Compound & System & Method & W-O internuclear distance [angstrom] & Shortest W–C bond length (central atom to ligand) [angstrom] & Center-to-ligand d$_{max}$(W–C) [angstrom] & Smallest ∠(C–W–C) [°] & Widest angle at tungsten between two W–C bonds [°] & min ∠C-W-O [°] \\
\hline
gaseous W(O)Et4⁻ & doublet, anion of: tetraethyloxotungsten & ωB97X-D3(BJ) & 1.711 & 2.200 & 2.221 & 82 & 145 & 107 \\